DD-PBE0 on HSE06 geometries gives indium at a substitutional site neighboring tin at a substitutional site (In<sub>Si</sub>–Sn<sub>Si</sub>) in c-silicon (charge 0, spin 1/2, about C3v symmetry, nucleus: Si with 3 Si at 2.34 to 2.35 Å and 1 Sn at 2.52 Å, 2.52 Å from the atom with the most spin, mean of 3 alike) (remark: the isotropic part lacks core polarization) a Si-29 contact hyperfine constant of 2.45 MHz and an anisotropic part b of the silicon-29 hyperfine interaction (where A∥ = a + 2b) of -3.53 MHz.